Computed values

According to rev-vdW-DF2//r2SCAN+rVV10, the reaction O-SiH2(NEt2)* → O-SiH3* + EtN=CHMe (β-hydride elimination; following O-H* + SiH2(NEt2)2 → O-SiH2(NEt2)* + HNEt2; the grafted Si is bonded to one O of the surface) on SiO2(101) surface (α-cristobalite) bearing 4.9 OH/nm² as single silanols (1.63 nm² surface cell) (remark: not checked against measurements; a lower path may exist) has an Ea of 2.61 eV and an energy barrier of the reverse surface reaction, from adsorbed products of 1.36 eV.
At the r2SCAN+rVV10 level, the etch step (*N)2(*NH)SiF + HCl(g) → (*N)2SiClF···*NH2 (HCl adding across the Si-N back bond (to *NH)) on (0001) face of beta-Si3N4 carrying 6.0 OH and 6.0 NH groups per square nanometer (1.50 nm² surface cell) (remark: this method missed its lab check on barriers; the surface is metastable, as it has a lower form) shows an energy barrier from the adsorbed reactants to the transition state of 1.05 eV, an E(TS) − E(separated reactants) of 0.79 eV, an activation energy Ea of the reverse reaction from an intermediate of 0.28 eV and an overall activation energy (maximum energy increase from any state to any subsequent state) of 1.05 eV.
At the r2SCAN+rVV10 level, the reaction O-AlMe(OiPr)* + O3 → O-Al(OiPr)(OOOMe)* (oxidant's insertion; following O-H* + AlMe2(OiPr) → O-AlMe(OiPr)* + CH4; the grafted Al is bonded to one O and one OH of the surface) on hydroxylated α-Al2O3(0001) surface (15.3 bridging OH nm⁻²) (1.37 nm² surface cell) (remark: not checked against measurements; a barrierless path may exist; a higher saddle may lie on the way; a lower path may exist; one determinant describes ozone poorly; the saddle covers only a later part of the step; the saddle may be that of another motion) shows an activation energy relative to the initial point of the path of 0.12 eV, an apparent activation energy (TS relative to the separated reactants) of -1.43 eV and a reverse activation energy of 2.22 eV.
According to RPBE//r2SCAN+rVV10, the reaction Ge2H6(g) → GeH3* + GeH3* (dissociative adsorption; GeH3 goes to the Si atom and GeH3 to the Ge atom) at two bonded surface atoms (bare Si and bare Ge) on otherwise H-saturated Si(110) (1.25 nm² surface cell) (remark: r2SCAN+rVV10 missed its lab check on barriers) has an activation barrier from the adsorbed state of 0.57 eV, an apparent activation energy (TS relative to the separated reactants) of 0.75 eV and an overall activation energy, largest rise from any state to a later one of 0.75 eV.